Calculated properties

We ran r²SCAN ΔSCF on r²SCAN+rVV10 geometries on a surface Si atom (bonded to H, 3 Co and 2 Si; level with the adsorbate-free surface's top heavy atom) beside reacted SiH4 (split into SiH3 (on Co) and H (on Co and Si)) on uncovered (111) face of CoSi2 with a terminal silicon–cobalt–silicon trilayer (coverage 0.91 per nm²) (remark: its lab check passed, but had no case like this; other products may be lower) and found that its Si 2p3/2 BE (vs. E_F, one-point calibration to experiment) is 99.08 eV, its ΔBE(Si 2p3/2) vs. the substrate peak is -0.31 eV, its initial-state component of the Si 2p3/2 binding energy shift with respect to the substrate line is -0.14 eV and its Si 2p3/2 final-state shift vs. the substrate line is -0.17 eV.
When a surface Si atom (bonded to 3 Si, and to F of the adsorbate; 0.1 Å below the adsorbate-free surface's top heavy atom) beside reacted XeF2 (split into Xe (with no bond to the surface), F (on Si) and HF (with H from the slab, with no bond to the surface)) on Si(111):H with a single H on every topmost Si atom (coverage 0.87 per nm²) is calculated with r²SCAN ΔSCF on r²SCAN+rVV10 geometries (remark: its lab check passed, but had no case like this; other products may be lower), the Si 2p3/2 XPS binding energy referred to the vacuum level of the surface before adsorption and calibrated to a single measured peak is 105.21 eV, the ΔBE(Si 2p3/2) vs. the substrate peak is 1.22 eV, the initial-state component of the Si 2p3/2 binding energy shift with respect to the substrate line is 0.86 eV and the Si 2p3/2 final-state shift vs. the substrate line is 0.36 eV.
When a Si atom (in Cl2HOSi; bonded to O and 2 Cl, and to O of the surface) of the adsorbed product of the step O-SiCl3* + H2O → O-SiCl2(OH)* + HCl (earlier: SiCl4 binds at O-H and loses Cl as HCl) on (101) face of alpha-cristobalite SiO2 carrying 4.9 hydroxyls per square nanometre as single silanols (coverage 0.61 per nm²) is calculated with PBEsol ΔSCF on r²SCAN+rVV10 geometries (remark: its lab check passed, but had no case like this; the product may have lower forms), the Si 2p3/2 XPS binding energy referred to the vacuum level of the surface before adsorption and calibrated to a single measured peak is 108.85 eV and the ΔBE(Si 2p3/2) vs. the substrate peak is 0.45 eV.
When a Si atom (bonded to 2 H and N, and to Ni of the surface) of intact adsorbed trisilylamine on bare NiSi(010), in the setting Pnma, whose b is the shortest axis (coverage 0.89 per nm²) is calculated with PBEsol ΔSCF on r²SCAN+rVV10 geometries (remark: its lab check passed, but had no case like this; the thin slab distorts; the surface is metastable, as it has a lower form; partly dissociated, with a bond stretched by over 18%; at best metastable, as a reacted form is lower), the Si 2p3/2 BE (vs. E_F, one-point calibration to experiment) is 100.65 eV and the ΔBE(Si 2p3/2) vs. the substrate peak is 0.88 eV.
We ran PBEsol ΔSCF on r²SCAN+rVV10 geometries on a surface Si atom (bonded to 3 N, and to O of the adsorbate; 2.3 Å below the adsorbate-free surface's top heavy atom) beside reacted O2 (split into O (on N) and O (on Si)) on amorphous Si3N4 with NH2 and NH surface densities of 4.3 and 4.3 nm⁻², respectively (coverage 0.86 per nm²) (remark: its lab check passed, but had no case like this; one small patch, and a learned potential made the glass; the surface is metastable, as it has a lower form; other products may be lower) and found that its Si 2p3/2 XPS binding energy referred to the vacuum level of the surface before adsorption and calibrated to a single measured peak is 105.00 eV and its ΔBE(Si 2p3/2) vs. the substrate peak is -0.11 eV.
We ran RPBE ΔSCF on r²SCAN+rVV10 geometries on a surface Si atom (bonded to 3 Si and 4 Ti, and to O of the adsorbate; level with the adsorbate-free surface's top heavy atom) beside intact adsorbed CF3COOH on bare C54-phase TiSi2(001) (coverage 0.64 per nm²) (remark: its lab check passed, but had no case like this; the thin slab distorts; the surface is metastable, as it has a lower form) and found that its Si 2p3/2 BE (vs. E_F, one-point calibration to experiment) is 99.87 eV and its ΔBE(Si 2p3/2) vs. the substrate peak is 0.79 eV.
We ran RPBE ΔSCF on r²SCAN+rVV10 geometries on a Si atom (bonded to N and 3 C) of intact adsorbed SiMe3(NMe2) on clean Cu(111) (coverage 1.14 per nm²) (remark: its lab check passed, but had no case like this; the hole is probably overscreened in this small cell) and found that its Si 2p3/2 BE (vs. E_F, one-point calibration to experiment) is 101.06 eV.
We ran HSE06 ΔSCF on r²SCAN+rVV10 geometries on a Si atom (in C3H9Si; bonded to 3 C, and to O of the surface) of the adsorbed product of the step SiMe3(NMe2) → SiMe3* + NMe2* on clean (101)-oriented anatase-type TiO2 surface (coverage 0.86 per nm²) (remark: its lab check passed, but had no case like this; the product may have lower forms) and found that its Si 2p3/2 XPS binding energy referred to the vacuum level of the surface before adsorption and calibrated to a single measured peak is 106.37 eV.
When a Si atom (in Cl2HSi; bonded to H and 2 Cl, and to 2 O of the surface) of reacted SiHCl3 (split into Cl2HSi (on O and Zr) and Cl (on Zr)) on hydroxylated monoclinic ZrO2 (-111) facet with 4.5 μ-OH groups per nm² (coverage 0.75 per nm²) is calculated with PBEsol ΔSCF on r²SCAN+rVV10 geometries (remark: its lab check passed, but had no case like this; other products may be lower), the Si 2p3/2 XPS binding energy referred to the vacuum level of the surface before adsorption and calibrated to a single measured peak is 106.85 eV.
When a Si atom (in SiH; bonded to H, and to 3 Ru of the surface) of reacted SiH3 (split into SiH (on Ru) and 2 × H (on Ru)) on clean Ru(0001) (coverage 0.99 per nm²) is calculated with PBEsol ΔSCF on r²SCAN+rVV10 geometries (remark: its lab check passed, but had no case like this; other products may be lower), the Si 2p3/2 BE (vs. E_F, one-point calibration to experiment) is 99.00 eV.
When a Si atom (bonded to 2 H, and to 2 Ni of the surface) of intact adsorbed SiH4 on clean (110) surface of NiAl (coverage 1.08 per nm²) is calculated with PBEsol ΔSCF on r²SCAN+rVV10 geometries (remark: its lab check passed, but had no case like this; partly dissociated, with a bond stretched by over 18%), the Si 2p3/2 BE (vs. E_F, one-point calibration to experiment) is 100.19 eV.
We ran RPBE ΔSCF on r²SCAN+rVV10 geometries on a Si atom (bonded to 3 H, and to 3 Mo of the surface) of intact adsorbed Si2H6 on clean Mo(110) (coverage 0.89 per nm²) (remark: its lab check passed, but had no case like this; partly dissociated, with a bond stretched by over 18%; at best metastable, as a reacted form is lower) and found that its Si 2p3/2 BE (vs. E_F, one-point calibration to experiment) is 99.89 eV.
When a Si atom (in H4NSi2; bonded to H and N, and to 2 N of the surface) of reacted trisilylamine (split into SiH2 (on N and Ta), 3 × H (on Ta) and H4NSi2 (on N and Ta)) on uncovered, distorted (100) face of TaN in its cubic phase (coverage 0.65 per nm²) is calculated with RPBE ΔSCF on r²SCAN+rVV10 geometries (remark: its lab check passed, but had no case like this; the thin slab distorts; the surface is metastable, as it has a lower form; the slab is probably too thin, so it may be 0.4 eV off; other products may be lower), the Si 2p3/2 BE (vs. E_F, one-point calibration to experiment) is 101.27 eV.
When a Si atom (in SiH; bonded to H, and to 3 Rh of the surface) of reacted SiH3 (split into SiH (on Rh) and 2 × H (on Rh)) on clean Rh(111) (coverage 1.01 per nm²) is calculated with r²SCAN ΔSCF on r²SCAN+rVV10 geometries (remark: its lab check passed, but had no case like this; other products may be lower), the Si 2p3/2 BE (vs. E_F, one-point calibration to experiment) is 99.05 eV.